At the HSE06 level, the (110) surface of zinc-blende ZnS in F-43m (7.6 Å film) shows a computed energy band gap of 3.7 eV. In experiments on bulk ZnS (sphalerite, F-43m), the band gap is 3.6 eV (at Γ).

According to PBE, AlBP2 in No. 12 has a computed energy band gap of 0.0 eV.

At the HSE03 level, the (10-10) surface of lonsdaleite Ge (13.8 Å thick hydrogen-passivated film) shows a computed energy band gap of 0.9 eV.

According to HSE06@PBE, Cs2CdSe2O6 in No. 166 has a computed energy band gap of 5.3 eV.

According to HSE06@PBE, a nanosheet of Sb2Se3 in No. 62 (3-layer) has a computed energy band gap of 1.2 eV. As measured, bulk Sb2Se3 (Pnma) has a band gap of 1.15 eV.

According to PBEsol, Sn2SiGe3N8 in No. 6 has a computed energy band gap of 1.4 eV.

At the HSE06+D3(BJ) level, chalcopyrite CuInSe2 (remark: doubtful: differences from other cells or methods may come from unequal k-meshes, smearings or other settings) shows a computed energy band gap of 0.7 eV. Experiment gives it a band gap of 1.0 eV.

At the PBE+D3(BJ) level, the (0001) surface of alpha-Ga2O3 (6.8 Å thick) shows a computed energy band gap of 2.9 eV. Experimentally, bulk Ga2O3 (α, corundum, R-3c) has a band gap of 5.1 eV.